First-principles data

formula; symmetry; system; theory; remark; result
orthorhombic BeHg4Se3S2; Imm2; at 2 GPa; GGA-PBEsol; -; V/N 24.0 A^3/atom
hexagonal FeCo3; P6_3/mmc; -; PET-OMat-S (machine-learned potential); -; ΔHf 0.02 eV per atom
tetragonal Ta3Nb2Rh; P4/mmm; -; SevenNet-l3i5 (machine-learned potential); -; incompressibility 210 GPa
hexagonal TlPbGeO3F; P-6m2; at 10 GPa; TM; -; calculated VBM–CBM gap 1.48 eV
Ca2TeF2; P-3m1; -0.5% biaxial strain in the (11-20) plane; vdW-DF2; doubtful; hole effective mass mh* harmonically averaged over directions 0.715 m_e
orthorhombic Si2CSn; Pmm2; at 4.5 GPa; GGA-PBEsol; -; V/N 15.8 A^3/atom
rhombohedral Al2Mo5; R-3m; -; EAM (force field); -; incompressibility 169 GPa
trigonal ZrSn2S6; P-31c; -; MVS; -; calculated minimum direct band gap 1.456 eV
LuTaO4; Cmc21; +1% uniaxial strain along [001]; r²SCAN; -; "longest Ta–neighbour distance in the first coordination sphere 2.153 Å; average Poisson strain -0.199 %"
TaNbCN; R-3m; +2.4% uniaxial strain along [0001]; r²SCAN; -; V/N 11.2 A^3/atom
trigonal ScY6GaN8; P3m1; -; revTPSS; -; "optical absorption threshold at 10 per micron 2.337 eV; reflectance at 589 nm 25.15 %; real refractive index (589 nm) 2.969; extinction coefficient k at 589 nm 0.337; real refractive index (193 nm) 2.194; extinction coefficient k at 193 nm 1.395"
monoclinic Ba2SrCaS4; P2/m; -; HSE; -; V/N 29.0 A^3/atom
Be8HfNb3; Fmmm; -; PBEsol+SOC; -; calculated VBM–CBM gap 0.00 eV
KNbO3; Pm-3m; +2% uniaxial strain along [001]; DD-PBE0; -; "calculated minimum direct band gap 3.358 eV; median energy of optical transitions 6.339 eV"
tetragonal LaAsO4; I4_1/amd; (001) plane strained biaxially by -3%; HSE; -; calculated VBM–CBM gap 6.12 eV
tetragonal AuInS2; P4_2/m; -; PET-OMat-S (machine-learned potential); without LO-TO splitting; maximum zone-center phonon frequency (no LO-TO splitting) 329 cm-1
hexagonal BaFe4O7; P6_3/m; -; r²SCAN; not the ground state; magnetization M 1.67 μB per atom
NaSrRhF6; P312; +1.6% biaxial strain in the (0001) plane; GGA-PBEsol; -; calculated minimum direct band gap 2.036 eV
tetragonal CaGa2Po4; I422; -; PET-MAD-S 1.6 (machine-learned potential); -; ΔHf -0.58 eV per atom
RbGaHf2O6; P4/mmm; at 5 GPa; HSE06@PBE; -; calculated minimum direct band gap 3.452 eV
monoclinic C10H6Al2F4N4; C2/m; -; rVV10; -; V/N 11.7 A^3/atom
tetragonal HfIr5Cd4; P4/mmm; -; r²SCAN; -; V/N 16.8 A^3/atom
tetragonal Ti2WGe2; P4/mbm; -; HSEsol; -; density of states within about 0.2 eV of the Fermi energy 0.253 states/eV per atom
orthorhombic Eu5Pb2P6; Pbam; -; PBE+U; -; "unit cell dimension a 12.45 Å; lattice constant b 13.21 Å; c-axis length 4.283 Å"
orthorhombic Ca2LaPt2PdCd3; Amm2; -; vdW-DF-cx; doubtful: it includes the strain energy of another functional's geometry; ΔHf -0.75 eV per atom
orthorhombic CaN6; Fddd; (100) plane strained biaxially by -3.6%, remaining dimensions unchanged; HSE; -; electron effective mass m* 0.77 m_e
IrCo3Ag3Cu; P-4m2; -; GGA-PBEsol; -; ΔHf 0.41 eV per atom
orthorhombic In4SeS; Amm2; -; GGA-PBEsol; -; V/N 25.0 A^3/atom
cubic Cs2ThI6; Fm-3m; -; GGA-PBEsol; -; V/N 46.6 A^3/atom
Mn2CuCd; F-43m; -; MVS; -; "density of states within about 0.2 eV of the Fermi energy 0.520 states/eV per atom; mean magnitude of the group velocity on the Fermi surface 4.828 10⁵ m/s; largest atomic spin magnetic moment 3.990 μ_B"
monoclinic Cu4FeSi2S7; C2; -; DFT-LDA; "not the ground state; doubtful: it includes the strain energy of another functional's geometry"; ΔHf -0.50 eV per atom
cubic MnIr2Ge; Fm-3m; -; vdW-DF2; -; "density of states within about 0.2 eV of the Fermi energy 0.568 states/eV per atom; mean magnitude of the group velocity on the Fermi surface 3.438 10⁵ m/s; spin polarization around the Fermi energy 35.32 %; elastic stiffness c11 134.7 GPa; elastic stiffness c12 175.9 GPa; elastic stiffness c44 57.76 GPa"